Calculated properties

With PBEsol on r2SCAN+rVV10 geometries, we obtain for a substrate-free HfO2 film with a thickness of 8 cation layers, cut parallel to the (011) plane of the polar Pca21 crystal (polar along c, each face carrying 2 H2O per 37 Å² cell, with 1 H⁺ fewer on the positive face and 1 more on the negative face) (remark: not checked against measurements; the bare film is only metastable) a total adsorption energy E_ads of H2O per cell, referenced to the clean film (negative = exothermic) of -7.065 eV. With LAK on r2SCAN geometries, we obtain for an O atom (of a hydroxyl; neighbours Zn at 2.23 Å (which has 5 O), Ga at 2.32 Å (5 O), In at 2.39 Å (6 O), In at 2.45 Å (6 O); H at 0.971 Å; 0.97 Å from the defect) at an O vacancy holding two H (charge +2; as one H on metal and a hydroxyl; the missing O was bonded to 1 In and 2 Ga; nearest metals Ga at 1.9 Å, In at 2.1 Å, Ga at 2.5 Å, In at 3.1 Å and Ga at 3.5 Å) in amorphous In-Ga-Zn oxide (In:Ga:Zn = 2:3:1) (remark: such values missed their lab check; a learned potential made the glass) a ¹⁷O QCC (C_Q) of -6.82 MHz and a η_Q of 0.27. With HSE06 on r2SCAN+rVV10 geometries, we obtain for cerium-doped Hf0.5Zr0.5O2, antipolar orthorhombic phase (Pbca), dopant concentration 12.5% of cation sites (Hf14Zr14Ce4O64 SQS supercell, one configuration, matched to the polar phase's (111) plane at -2% biaxial strain, own lowest-energy orientation) (remark: not checked against measurements) a highest occupied electronic level measured from that of the polar Pca2_1 film, with energies lined up at the anions of -0.12 eV and a ΔE_CBM vs polar Pca21 film (anion alignment) of -0.02 eV. Calculations on Al at the coincidence boundary between Ir (111) and Ti (0001) (preferred site, one solute per 1.02 nm², interface cell of 16:13 surface cells, relative rotation 13.9°, strain applied to Ti 2.7% and 2.7%) with DFT (r2SCAN) (remark: an idealized interface, with no sites tried inside the Ti; the interface's composition is only metastable; a lower structure may exist) yield a minimum Al-Ir distance from the solute of 2.70 Å, a Bader charge of the Al solute of 2.26 e, a Hirshfeld-projected local moment on the Al impurity atom of 0.00 μB and a Voronoi atomic volume of segregated Al of 14.4 Å^3. Calculations on the reaction Si3H8* → SiH3SiH2SiH2* + H* on Co/Si-terminated CoSi(100) precovered with 1.9 (Cp) per nm² (lateral cell area: 1.56 nm²) with r2SCAN+rVV10//rev-vdW-DF2 (remark: not checked against measurements; an adsorbate has partly split; an adsorbed state may be short-lived; it may split as it lands; the slab's lower magnetic state isn't used) yield a reaction energy for separately adsorbed reactants and products of -0.58 eV. With rev-vdW-DF2 with spin-orbit coupling, we obtain for a parallel bilayer of GaSe-type AlTe in AbbA BccB stacking (stacking listed bottom to top, anions in uppercase) (remark: not checked against measurements) a ΔV (electrostatic potential averaged over atomic sites, top layer − bottom layer) of -28.7 mV. Calculations on an ordered monolayer of the carboxylic acid C13H23F3O2 (R-COOH → RCOO* + ½ H2, R = 12,12,12-trifluorododecyl) on bare Ir(111) with rev-vdW-DF2 (remark: this kind of calculation missed its lab check) yield a SAM packing density with the lowest energy per adsorbate (3.14 vs 3.93 vs 4.49) of 4.49 molecules/nm². Calculations on the wet-etch reaction in which aqueous HF2⁻ breaks the Si-Si bond of silicon modeled as a Si(SiH3)(OH)2-SiH3 cluster (no extra explicit H2O, [etchant] = 1 M, associative mechanism) with DLPNO-CCSD(T)/CBS//B3LYP-D4 plus ωB97M-V/SMD solvation (remark: this method missed its lab check; with so few waters the separated reactants lie too high, so the etchant seems too reactive) yield a free energy of the pre-reaction complex with respect to the isolated reactants at 25 °C of -3.3 kJ/mol, a ΔG of TS1 for Si-F bond formation at 25 °C with respect to the separate reactants of 28.0 kJ/mol, a free energy of the adduct intermediate relative to the isolated reactants at 25 °C of 15.0 kJ/mol, a ΔG(TS2) vs. separated reactants (Si–Si cleavage, 2 H transfers, 25 °C) of 31.4 kJ/mol and a relative Gibbs energy of the post-reaction complex (25 °C, separated reactants as zero) of -135.5 kJ/mol.